crystal & space group & system & functional & calculated band-gap energy [eV] \\
\hline
Sb$_3$Te$_2$Se$_2$ & C2/m, No. 12 & - & optB86b-vdW & 0.00 \\
ScInN$_2$ (010) surface & Pmc2$_1$, No. 26 & 6.1 Å film & DFT-HSE06 & 2.23 \\
SrMg$_2$Cu$_2$Sn$_2$ (11$\bar{2}$0) surface & R$\bar{3}$m, No. 166 & 11.2 Å film & DFT-HSE06 & 0.00 \\
BaIn$_2$Ga (010) surface & Amm2, No. 38 & 10.1 Å film & HSEsol & 0.00 \\
U2N2Te & I4/mmm & (101) surface, 11.0 Å film & DFT (LDA) & 0.00 \\
Cu$_8$Sb & - & thin (110)-oriented layer, about 11 Å thick, with Mn for the outermost Cu & DFT-r2SCAN & 0.00 \\
Ti$_2$TaMo$_6$ (010) surface & C2/m, No. 12 & 6.6 Å film & rMS-RPBEl & 0.00 \\
CaMg$_2$Ir (001) surface & Cmcm, No. 63 & 12.0 Å film & DFT-HSE06 & 0.00 \\
YSc$_2$PtGa$_3$Ge$_2$ (010) surface & Amm2, No. 38 & 5.9 Å film & DFT-HSE06 & 0.00 \\
Ta4CoP & P4/mcc & (101) surface, 3.8 Å film & DFT-HSE06 & 0.00 \\
Cd$_5$ZnSe$_6$ (10$\bar{1}$0) surface & P31m, No. 157 & 12.8 Å film & DFT-PBEsol & 1.31 \\
Sr$_2$PdGa$_3$ (11$\bar{2}$0) surface & P$\bar{6}$m2, No. 187 & 4.3 Å film & DFT-HSE06 & 0.00 \\
CsCo$_2$P$_2$ & I4/mmm, No. 139 & - & DFT-HSE06 & 0.00 \\
Sr2PdGa10 & I4/mmm & (101) surface, 12.9 Å film & DFT-HSE06 & 0.00 \\
LaBiTe & Pnma & (100) surface, 4.0 Å film & HSE12s & 0.00 \\
Ca$_4$Cd$_2$AsPSb$_2$ & Cm, No. 8 & - & DFT-HSE06 & 1.37 \\
SrCaRuCuZn$_6$ & Cm, No. 8 & - & DFT (LDA) & 0.00 \\
Cs$_2$AgCl & Cmcm, No. 63 & - & DFT-HSE06 & 0.00 \\
LaNi9In2 & P4/mbm & - & PBEsol+SOC & 0.00 \\
Pb4SSe2Te & P4/mmm & (110) surface, 9.2 Å film & HISS+SOC & 0.29 \\
Y$_2$TeS & R3m, No. 160 & - & DFT-PBEsol & 0.00 \\
MnNi4Ge & - & (100) film, about 11 Å thick (on the ordered crystal's own axes), with Pd for the outermost Ni & DFT-HSE06 & 0.00 \\
TiVRu$_4$Ni$_2$ & Cmmm, No. 65 & - & optB86b-vdW & 0.00 \\
La$_3$CoAl$_3$Si$_2$ & - & thin (10$\bar{1}$0)-oriented layer, about 12 Å thick (on the ordered crystal's own axes), with Y for the outermost La & rMS-RPBEl & 0.00 \\